Simulation summary

At the HSE06 ΔSCF on r2SCAN+rVV10 geometries level, a Si atom (bonded to 3 C and N; one of 2 alike) of intact adsorbed SiMe3(NHSiMe3) on clean p(2×2)-reconstructed Si0.5Ge0.5(100) surface with asymmetric dimers (coverage 0.82 per nm²) (remark: not checked against measurements; one random arrangement of the alloy) shows a core-level Si 2p3/2 binding-energy shift (relative to Si bonded to N and 3 C in gaseous SiMe3(NHSiMe3)) of 0.61 eV.

According to HSE06 ΔSCF on r2SCAN+rVV10 geometries, a Si atom (in Cl3Si; bonded to 3 Cl, and to O of the surface) of reacted SiCl4 (split into Cl3Si (on O and Ti) and Cl (on Ti)) on clean (101) face of TiO2 in the anatase structure (coverage 0.86 per nm²) (remark: not checked against measurements; other products may be lower) has a core-level Si 2p3/2 binding-energy shift (relative to Si bonded to 4 Cl in gaseous SiCl4) of -1.30 eV.

At the HSE06 ΔSCF on r2SCAN+rVV10 geometries level, a Si atom (bonded to 3 H and N; one of 2 alike) of intact adsorbed trisilylamine on hydroxylated monoclinic ZrO2(-111) surface (4.5 bridging OH/nm²) (coverage 0.75 per nm²) (remark: not checked against measurements) shows a core-level Si 2p3/2 binding-energy shift (relative to Si bonded to 3 H and N in gaseous SiH3(NSi2H6)) of -1.58 eV.

At the r2SCAN ΔSCF on r2SCAN+rVV10 geometries level, a Si atom (bonded to 3 Cl and Si, and to O of the surface) of intact adsorbed Si2Cl6 on bare (-111) surface of monoclinic HfO2 (coverage 0.76 per nm²) (remark: not checked against measurements; at best metastable, as a reacted form is lower) shows a core-level Si 2p3/2 binding-energy shift (relative to Si bonded to 3 Cl and Si in gaseous Si2Cl6) of -1.67 eV, an initial-state part of the Si 2p3/2 shift (relative to Si bonded to 3 Cl and Si in gaseous Si2Cl6) of -0.50 eV and a final-state (screening) part of the Si 2p3/2 shift (relative to Si bonded to 3 Cl and Si in gaseous Si2Cl6) of -1.17 eV.